Computed values

Ta2NbW3 in Cmmm by MACE-MPA-0 (machine-learned potential) => volume 17 Å³/atom
MnCd2S3 in P63mc by PET-OMat-S (machine-learned potential) (remark: not the ground state) => volume 25 Å³/atom
NbMo2 in Cmcm by DFT (r2SCAN) => volume 16 Å³/atom
GdMnFeSi2 in I-4m2 by DFT (PBEsol) => volume 15 Å³/atom
CdCs2S2 in Ibam by MACE-MPA-0 (machine-learned potential) => volume 36 Å³/atom
MgZrPdGa in F-43m by PET-OMat-S (machine-learned potential) => volume 18 Å³/atom
SnGeSiO6 in P312 by LAK => volume 10 Å³/atom
HfMgN2 in R-3m, pressure: 7.5 GPa by DFT (r2SCAN) => volume 11 Å³/atom